When tetragonal BeAuF4 (I4/mcm) is calculated with r2SCAN+rVV10, the site magnetic moment (max.) is 0.56 μ_B, the magnetisation μ0M is 0.00 T and the E(lowest non-FM order) − E(FM) is -11 meV per magnetic atom.